At the r2SCAN+rVV10 level, a short-circuited RuAl(001)/Al0.67Sc0.33N(0001)/RuAl(001) capacitor with a wurtzite film and Ru-terminated electrodes (8 cation planes thick, ordered alloy with zigzag chains of the rarer cation, CsCl-type RuAl strained to fit the film, abrupt single-domain model, polarized from bottom to top, with one N moved from the film's outermost layer into the electrode at the bottom interface, one per 83 Å², neutral cell, planes counted from the interface that the polarization points away from) (remark: not checked against measurements; the electrode is strained by up to 5.5%) shows a polar cation–anion offset (out of plane, cation plane no. 7) of 0.47 angstrom and a polar cation–anion offset (out of plane, cation plane no. 8) of 0.48 angstrom.
At the PBEsol ΔSCF on r2SCAN+rVV10 geometries level, a C atom (bonded to 3 H and C; one of 2 alike) of intact adsorbed iPrOH on bare AlN(10-10) (coverage 1.08 per nm²) (remark: not checked against measurements; at best metastable, as a reacted form is lower) shows a carbon 1s binding-energy shift relative to gas-phase (CH3)2CHOH C bonded to 3 H and C, averaged over 2 such atoms of -0.18 eV.
According to HSE06-D3//r2SCAN+rVV10, acetylacetone (enol) adsorbed on hydroxylated monoclinic ZrO2(-111), with 2.3 terminal OH, 2.3 bridging OH and 2.3 H2O per nm² (coverage 0.75 per nm², intact) (remark: not checked against measurements; at best metastable, as a reacted form is lower in r2SCAN+rVV10) has an energy of adsorption, negative when adsorption is favorable of -1.24 eV.
According to DFT (r2SCAN), a Si–H defect pair (Si_In–H_i) in CuAu-type In0.5Ga0.5As (In and Ga in alternate (001) planes (the real alloy is mostly random), charge 0) (remark: such values missed their lab check; one k-point can split like atoms by about 0.3 eV) has an initial-state EB(defective) − EB(pristine) for As 3d, averaged over 3 atoms 2.5 Å from the defect center of 0.25 eV, an initial-state As 3d core-level binding energy shift relative to the pristine crystal for an atom 3.6 Å from the defect center of 0.00 eV, an As 3d binding energy shift from the defect-free crystal in the initial-state approximation, for one atom 3.7 Å from the defect centre (lower value of 2 site types at this distance) of -0.13 eV and an initial-state ΔEB(As 3d) w.r.t. perfect crystal (avg. of 2 atoms at r = 3.7 Å from defect center, higher-valued of 2 site types at this r) of -0.02 eV.
According to DFT (PBEsol), a Cr-for-Ga substitution (Cr_Ga) in hexagonal gallium(III) nitride (neutral, 3 unpaired electrons) (remark: from a small supercell, whose images affect the defect strongly; the force constants are rough; sensitive to a small gap between the defect's levels) has a radial force constant of the shortest Cr–N pair of 8.0 eV/Å², a radial Cr–N force constant kr (2nd closest neighbouring N atom) of 8.8 eV/Å², a Cr–N stretching force constant for the 3rd nearest N atom of 8.0 eV/Å² and a Cr–N stretching force constant for the 4th nearest N atom of 6.1 eV/Å².
At the PBEsol ΔSCF on r2SCAN+rVV10 geometries level, a surface Ta atom (bonded to 3 N, and to Mo of the adsorbate; level with the adsorbate-free surface's top heavy atom) beside reacted MoCl5 (split into Cl2Mo (on Ta) and 3 × Cl (on Ta)) on bare θ-TaN(0001), ending in Ta (coverage 1.12 per nm²) (remark: its lab check passed, but had no case like this; the surface is metastable, as it has a lower form; other products may be lower) shows a Ta 4f7/2 CLS relative to the substrate component of -1.08 eV.
According to hybrid DFT (HSE06), freestanding monolayer β-antimonene with one adsorbed Al atom (remark: depends on the cell's size; not checked against measurements) has a formation enthalpy of the neutral defect with respect to fcc Al of 1.20 eV.
At the rev-vdW-DF2 level, Si2H6 adsorbed on Si-terminated CoSi2(111) precovered with 3.4 (EtCp) per nm² (1.49 nm² cell) (remark: this method missed its lab check on clean surfaces; the layer has a lower arrangement that the search missed) shows an Ead (negative = bound) of -0.37 eV.
According to LAK on r2SCAN geometries, InAs (F-43m) with P on 1.56% of the As sites (2.8×10²⁰ cm⁻³) (periodic array of neutral dopants, at the undoped r2SCAN+rVV10 lattice, no spin-orbit coupling) (remark: not checked against measurements) has a conduction band velocity normalized to the undoped band's at the level one electron per dopant would reach (corrected for the dopant array's band folding) of 1, an unfolded CB spectral weight at EF assuming 1 e⁻ per dopant of 100 %, a P character of the CB (at EF for 1 e⁻ per dopant) of 0.8 % and a pre-doping CB weight on the replaced atom at EF for 1 e⁻ per dopant of 0.6 %.
According to DFT (r2SCAN), S on O's site next to Y on Hf's site in monoclinic HfO2 [P21/c] (charge +1, on the O site with 3 Hf at 2.04 to 2.14 Å) (remark: such values missed their lab check) has an initial-state O 1s core-level binding energy shift relative to the pristine crystal for an atom 1.8 Å from the defect center of 2.21 eV, an O 1s binding energy shift from the defect-free crystal in the initial-state approximation, for one atom 2.3 Å from the defect centre (lower value of 2 site types at this distance) of 0.08 eV, an initial-state O 1s core-level binding energy shift relative to the pristine crystal for an atom 2.3 Å from the defect center (higher value of 2 inequivalent site types at that distance) of 0.20 eV, an initial-state O 1s core-level binding energy shift relative to the pristine crystal for an atom 3.0 Å from the defect center of 0.17 eV, an O 1s binding energy shift from the defect-free crystal in the initial-state approximation, for one atom 3.2 Å from the defect centre (lower value of 2 site types at this distance) of 0.01 eV and an initial-state O 1s core-level binding energy shift relative to the pristine crystal for an atom 3.2 Å from the defect center (higher value of 2 inequivalent site types at that distance) of 0.34 eV.
According to r2SCAN+rVV10 on rescaled r2SCAN geometries, the V_Al–Br complex in TiAl3 (titanium trialuminide) [I4/mmm, tetragonal] (the lowest of the inequivalent Al sites) (remark: not checked against measurements) has a log₁₀ cv for 50% Br trapping at 100 °C (cv in vacancies per host atom) of -71.6, a log₁₀ cv for 50% Br trapping at 400 °C (cv in vacancies per host atom) of -39.5 and a log₁₀ cv for 50% Br trapping at 800 °C (cv in vacancies per host atom) of -24.6.
According to HSE06 on r2SCAN+rVV10 geometries, HfO2:(Al,H) in the polar Pca2₁ phase, 6.25% cation-site Al and 3.12% anion-site H (stress-free, one quasi-random Hf30Al2O62H2 cell, uniform polarization reversal through the tetragonal structure) (remark: not checked against measurements; the tetragonal structure is distorted) has an energy barrier to polarisation reversal, ΔEb of 63.3 meV per formula unit.
According to optB86b-vdW on r2SCAN geometries, Ge migration by the vacancy mechanism in HfC [Fm-3m] (on Hf's site, paired with a vacancy of Hf, rich limits set by the pure elements or spontaneous vacancies, ignoring other compounds) (remark: the same calculation in r2SCAN missed its lab check; diffusion in real samples may be far faster) has a Hf-rich activation energy for diffusion via equilibrium vacancies of 11.37 eV and a C-rich activation energy for diffusion via equilibrium vacancies of 9.95 eV.
According to DD-r2SCAN, a S–vacancy defect pair (S_C–Vac_C) in 4H-silicon carbide (in its lowest form at each charge) (remark: not checked against measurements) has an algebraically smallest eigenvalue of Pij, the elastic dipole tensor, in the +2 charge state with EF at the valence-band edge (positive if the crystal expands) of 4.1 eV, an intermediate principal value of the elastic dipole tensor (positive = expansive) for charge state +2, Fermi level at the VBM of 6.4 eV and a highest elastic dipole principal value for the defect with charge +2, Fermi level at the top of the valence band (expansion positive) of 24.1 eV.
At the HSE06 on r2SCAN geometries level, an In atom (bonded to 5 O; to 6 O without the defect; 2.13 Å from the defect) at an O vacancy (charge +2; the missing O was bonded to 3 In; nearest metals In at 2.1 Å, In at 2.2 Å, In at 2.4 Å, Ga at 3.2 Å and In at 3.3 Å) in am-InGaZnO4 (remark: such values missed their lab check, which had only other elements; a learned potential made the glass) shows a QCC C_Q for In-115 of -183 MHz.
According to hybrid DFT (HSE06), an Au-for-In substitution (Au_In) in bixbyite indium(III) oxide (charge +1, spin 1/2, on the In site with 6 O at a mean 2.18 Å, about Ci symmetry) (remark: this charge is never the stable one) has a net unpaired spin on all gold atoms combined of 0.38 electrons, a net unpaired spin on all indium atoms combined of 0.00 electrons and a net unpaired spin on all oxygen atoms combined of 0.62 electrons.
According to rev-vdW-DF2, the reaction CHNH* → CNH* + H* on Al/Cu-terminated θ-CuAl2(101) (remark: not checked against measurements) has a reaction energy with each species adsorbed separately of 0.50 eV.
At the LAK ΔSCF on r2SCAN geometries level, an O atom (neighbours Ga at 1.87 Å (which has 4 O), Ga at 1.98 Å (4 O), Zn at 2.05 Å (3 O), In at 2.18 Å (5 O); 2.54 Å from the defect) at an O vacancy (charge 0; the missing O was bonded to 2 In, 1 Ga and 1 Zn; nearest metals Zn at 1.7 Å, Ga at 1.7 Å, In at 2.4 Å, In at 2.4 Å and Ga at 3.3 Å) in amorphous 4:1:1 indium-gallium-zinc oxide (remark: not checked against measurements; a learned potential made the glass) shows a core-electron binding energy shift ΔCEBE of O 1s from the O mean in the defect-free film of 0.94 eV.
According to DD-r2SCAN, a Hf–vacancy defect pair (Hf_Al–Vac_O) in α-aluminum oxide [R-3c, rhombohedral] (in its lowest form at each charge) (remark: the supercell may bias an open shell's anisotropy; not checked against measurements) has a strain derivative of the formation energy in charge state 0 under tensile biaxial strain in the (001) plane of -216 meV/%, a rate of change of the formation energy with uniaxial-stress tensile strain along [100], q = 0, lowest value over orientations of -96 meV/% and a maximum ∂E_form/∂ε over orientations, uniaxial tension along [100] with lateral relaxation, charge state 0 of -37 meV/%.
According to TASK on r2SCAN+rVV10 geometries, a tetragonal PbZr0.5Ti0.5O3(001) thin film (space group P4mm) with iridium (001) top and bottom electrodes shorted together (16 cation planes thick, ending in (Zr,Ti)O2 below and PbO above, ordered alloy, fcc Ir strained to fit the film, abrupt single-domain model, polarized toward the top interface) (remark: the same calculation in HSE06 missed its lab check) has an electron Schottky barrier height with polarization pointing away from the interface of 1.50 eV, a Schottky barrier for electrons ΦBn (P toward the contact) of 1.68 eV, an EF − EV at the interface that the polarisation points away from of 1.90 eV and a p-type Schottky barrier with polarisation pointing towards the interface of 1.72 eV.
At the RPBE ΔSCF on r2SCAN+rVV10 geometries level, a Cl atom (bonded to 3 Mo of the surface) of the adsorbed product of the step MoO2Cl2 → MoO2Cl* + Cl* on 0.5 ML O(3-fold hollow)/Mo(110)-(2×1) (coverage 0.89 per nm²) (remark: not checked against measurements; the product may have lower forms) shows a Cl 2p3/2 BE shift (after adding the work function of the surface without adsorbates, reference: Cl attached to Mo in MoO2Cl2 vapor) of -2.62 eV.
At the RPBE on r2SCAN geometries level, the recoil ejection of Mg from the surface of hydroxylated MgO(111), with 13.1 bridging OH per nm² (kick along the outward normal to the Mg atom, which has 6 Mg-O bonds to the surface and lies 2.02 Å below the highest atom, 0.91 nm² cell at 0 K) (remark: not checked against measurements) shows an energy required to fully detach neutral Mg without re-optimisation of any atomic positions of 10.19 eV.
According to r2SCAN+rVV10, a single Pt adatom on Cu(100) under 3% of biaxial compression (remark: not checked against measurements) has a lowest hopping diffusion barrier of 0.906 eV and an activation barrier for atomic exchange between the adatom and the surface layer of 1.027 eV.
At the DLPNO-CCSD(T)/CBS//B3LYP-D4 plus ωB97M-V/SMD solvation level, the aqueous cleavage of the Si-Si bond of Si(OH)3-SiH2CH3 (a cluster model of carbon-doped silicon) by water (3 further explicit waters, in pure water, associative path) (remark: this method missed its lab check) shows a Gibbs free energy barrier at 25 °C (largest rise from the reactants or any preceding minimum) of 135.6 kJ mol⁻¹ and a log10(k_Eyring/s⁻¹) per bond at 25 °C in pure water of -11.0.
According to rev-vdW-DF2//r2SCAN+rVV10, the reaction SiHCl3(g) → SiCl3* + H* (dissociative adsorption) at facing atoms of two dimer rows (bare Si and bare Si) on (001)-oriented silicon with a clean 2×1 surface (2.36 nm² cell) (remark: r2SCAN+rVV10 missed its lab check on barriers; a bare dimer is flat rather than buckled in some state; a spin crossing wasn't calculated) has a ΔE‡ relative to the adsorbed reactants of 0.87 eV, a barrier height measured from the separated reactants of 0.41 eV, a reverse activation barrier Ea,r of 2.28 eV and an overall activation energy (maximum energy increase from any state to any later state) of 0.87 eV.
According to HSE06 on r2SCAN geometries, cubic SrTiO3 (Pm-3m) with W on 12.5% of the Ti sites (2.1×10²¹ cm⁻³) (periodic array of neutral dopants, at the undoped r2SCAN lattice, no spin-orbit coupling) (remark: not checked against measurements) has a doping-induced valence band edge shift (aligned at the host cores) of -0.219 eV, a retained spectral weight at the valence band maximum (VBM) of 99 %, a W share of the VB edge of 0.0 %, a host-core-aligned shift of the conduction band minimum (CBM) with doping of -0.355 eV, a Bloch character retained by the conduction band edge of 60 % and a W share of the CB edge of 27 %.
At the optB88-vdW on rev-vdW-DF2 geometries level, an ordered monolayer of the thiol C12H23F3S (R-SH → RS* + ½ H2, R = 12,12,12-trifluorododecyl) on bare (111)-oriented nickel surface (remark: this kind of calculation missed its lab check) shows a coverage Γ of lowest E per molecule (tested at 3.21, 3.85 and 4.81) of 3.21 molecules/nm².
At the CCSD(T)//ωB97X-D3(BJ) level, the gas-phase dissociative electron attachment e⁻ + ZrCl3(NSi2H6) → ZrCl2(NSi2H6)⁻ (rearranged) + Cl (remark: not checked against measurements) shows a 0 K thermochemical limit for the reaction of 3.56 eV.
At the r2SCAN-D4//ωB97X-D3(BJ) level, the product complex of the vapor-phase ligand redistribution Ga(CH3)F2 + Al(CH3)3 → Ga(CH3)2F + Al(CH3)2F (singlet) (remark: not checked against measurements) shows a H_rel (298 K, separated reactants as zero) of -284.0 kJ mol⁻¹.
According to r2SCAN-D4//ωB97X-D3(BJ), gaseous Co(OSi(OH)3)Cp has a quartet-to-doublet spin-state energy difference, E_doublet − E_quartet of 3.5 kJ mol⁻¹.
According to ωB97M-V//r2SCAN+rVV10, the ligand transfer Cl* + HI → I* + HCl, which hands I to a top Cu atom (originally bonded to 3 Cl) on (110) facet of CuCl (1.60 nm² cell) (remark: r2SCAN+rVV10 missed its lab check on barriers; a lower path may exist; includes a rearrangement after desorption; the whole slab distorted, so it may not be the real surface) has an overall barrier height with desorption, max(Ej − Ei) for state j after state i of 0.45 eV.
According to RPBE, AlAs (aluminum arsenide) [F-43m, cubic] (under a constant hydrostatic tension of 2 GPa, in tension along [100], other stresses relaxed, stress and strain counted from the hydrostatic state) has a true stress at 30% elongation of 18.6 GPa, a true stress at 32.5% elongation of 18.8 GPa, a true stress at 35% elongation of 18.8 GPa, a true stress at 37.5% elongation of 18.5 GPa and a true stress at 40% elongation of 17.8 GPa.